Calculated properties

OH-terminated α-cristobalite SiO2(101) with 4.9 OH nm⁻² as single silanols, reaction O-Sn(tBu)(NMe2)2* + NH3 → O-Sn(tBu)(NH2)(NMe2)* + HNMe2 (co-reactant's ligand exchange; following O-H* + Sn(tBu)(NMe2)3 → O-Sn(tBu)(NMe2)2* + HNMe2; the grafted Sn is bonded to one O of the surface), calculated in a cell of 1.63 square nanometers by transition-state theory on rev-vdW-DF2//r2SCAN+rVV10 (remark: r2SCAN+rVV10 missed its lab check on barriers; a lower path may exist) → log10(k/s⁻¹) from the adsorbed state at 300 °C 5.0, log10(k/s⁻¹) from the adsorbed state at 400 °C 6.0
fluorite calcium fluoride, F-H pair (F(i)–H(i)), charge 0, C3v symmetry, atom: the defect's F, with 1 H, 8 F and 3 Ca as neighbours by r2SCAN → on-site IFC along the stiffest principal axis (rest of the lattice fixed) 37.9 eV/Å², on-site force constant along the intermediate principal axis (all other atoms fixed) 6.60 eV/Å², smallest eigenvalue of the on-site force-constant matrix with all other atoms held fixed 6.51 eV/Å²
fluorinated monoclinic HfO2(-111), with 18.3 F per nm², reaction Hf(NH3)2* + 4 F* → Hf vacancy + HfF4(NH3)2(g) at a top Hf atom (originally bonded to 6 F; already out on the surface, 6.3 Å from its lattice site), in a rebuilt form of the surface, 1.31 nm² cell by ωB97M-V//r2SCAN+rVV10 (remark: not checked against measurements; the surface has many rebuilt forms, and lower ones may exist; the surface is metastable, as it has a lower form) → desorption energy of the volatile etch product 3.69 eV
initially bare Al(110), then modified (added O: 2.2 per nm²), recoil ejection of Al from the surface, kick along the outward normal to the Al atom, which has 6 Al-Al and 2 Al-O bonds to the surface and lies 1.29 Å below the highest atom, 0.90 nm² cell at 0 K, one trajectory after a recoil of 8.335 eV by r2SCAN molecular dynamics → normal translational energy En of Al at time 7.16 fs 6.79 eV, normal translational energy En of Al at time 15.94 fs 3.84 eV, normal translational energy En of Al at time 24.91 fs 3.24 eV, normal translational energy En of Al at time 36.33 fs 2.97 eV, normal translational energy En of Al at time 48.25 fs 2.75 eV, normal translational energy En of Al at time 58.51 fs 2.58 eV
otherwise H-covered 2×1 surface of 3C-SiC(001), reaction H(g) + Cl* → HCl(g) (abstraction by a radical) at a surface Si atom, H* on an Si next to the site, 1.52 nm² cell by transition-state theory on r2SCAN+rVV10 (remark: this method missed its lab check on barriers) → decadic logarithm of the rate per available site in 1/s, from the gas phase over the barrier, at 1 Torr and 1100 °C 4.5, decadic logarithm of the rate per available site in 1/s, from the gas phase over the barrier, at 1 Torr and 1350 °C 4.7, decadic logarithm of the rate per available site in 1/s, from the gas phase over the barrier, at 1 Torr and 1600 °C 4.9
diffusion of the Ir self-interstitial along the coincidence interface of IrAl(110) with Ta-terminated WC-type TaN(0001), near-coincidence 9:16 cell, rotated through 5.9°, TaN layer under -0.4% and -4.2% in-plane strain by RPBE (remark: the same calculation in r2SCAN missed its lab check; an idealized interface; a path might leave an antisite behind; may depend on the cell's width) → migration barrier in the easiest direction minus the bulk's, plus the segregation energy -2.05 eV
amorphous In-Ga-O with In:Ga = 1:2, In atom (bonded to 5 O; 3.19 Å from the defect) at interstitial H (charge +1; as a hydroxyl; nearest metals Ga at 2.5 Å, In at 2.6 Å, Ga at 2.7 Å, Ga at 2.8 Å and In at 3.2 Å) by r2SCAN (remark: not checked against measurements; a learned potential made the glass; without the cell's charged background, about 0.2 eV higher per unit of positive charge; with the core hole its sign may differ) → initial-state chemical shift of the In 1s binding energy from its mean in the defect-free film 0.10 eV, change in the atom's initial-state In 1s binding energy on introducing the defect 0.19 eV
H-terminated Ge(100)-(2×1) (one H per dimer atom), etch step (*Ge)GeCl3 → *GeCl + GeCl2(g) (GeCl2 leaving; once the site has reacted with 2 HCl), computational cell spanning 1.28 nm² in the surface plane by HSE06-D3(BJ)//r2SCAN+rVV10 (remark: r2SCAN+rVV10 missed its lab check on barriers; may include the relief of strain in an etched pit) → reverse activation barrier with respect to the adsorbed final state 0.32 eV